Calculated properties

According to r²SCAN+rVV10, the (001) surface of anatase TiO2, initially clean, following adsorption of 10.9 HF nm⁻² (lateral cell area of 1.28 nm²) (remark: a rebuilt layer, which a real surface needn't reach; from a provisional projection; the starting surface has a lower form) has a mean ICOHP of the intact back bonds to Ti before the modification (surface O bonded to 2 H of the added atoms) of -5.30 eV and a mean ICOHP of the intact back bonds to Ti after the modification (surface O bonded to 2 H of the added atoms) of -4.35 eV.